Computed values

* Al$_{8}$P$_{7}$As (space group Amm2, no. 38), Pb substituting for Al (site 6 of 6), site fraction 1/16: r²SCAN substitution energy 2.58 eV
* Ni$_{2}$Ge (space group P$\bar{6}$2m, no. 189), As substituting for Ge (site 1 of 2), site fraction 1/9: PET-OMat-S (machine-learned potential) substitution energy 0.14 eV
* Ta2Pt9Al (space group P4/mmm), Ti substituting for Ta, 1 in 4: r2SCAN+D3(BJ) substitution energy -1.39 eV
* Pd$_{4}$AgZn$_{5}$ (space group P4/mmm, no. 123), Pt substituting for Ag, site fraction 1/4: PET-OMat-S (machine-learned potential) substitution energy -1.08 eV